Calculations on a vacancy–germanium defect pair (V(Si)–Ge(Si)) in 4H-SiC [P63mc, hexagonal] (hexagonal–hexagonal Si site pair, spin magnetic moment 3 μB at charge -1 and 2 μB at charge -2, in a higher-lying local minimum at charge -2) with DD-r²SCAN (remark: the spin is unsure; the pair isn't bound at some charges; from an extrapolated curve; such barriers missed their lab check, and real ones can be far lower) yield an electron capture barrier Eb (classical, CCD, initial charge state q = -1) of 0.15 eV.
With DFT-r2SCAN, we obtain for Au on Al's site in α-Al2O3 [R-3c] (net spin 1 μB at charge -1 and 0 μB at charge -2) (remark: the carrier changes its orbital on the way; from an extrapolated curve; such barriers missed their lab check, and real ones can be far lower) an Eb,p (classical, CC diagram, q = -2 before capture) of 0.85 eV.